Q: What does LAK on r²SCAN geometries give for a Ga atom (bonded to 5 O; to 6 O without the defect; 2.09 Å from the defect) at an O vacancy (charge +2; the missing O was bonded to 4 Ga; nearest metals Ga at 2.0 Å, Ga at 2.1 Å, Ga at 2.5 Å, Ga at 2.7 Å and Ga at 3.1 Å) in amorphous-phase Ga$_2$O$_3$ (remark: such values missed their lab check; a learned potential made the glass)?
A: The ⁷¹Ga quadrupolar coupling constant C_Q is -19.1 MHz.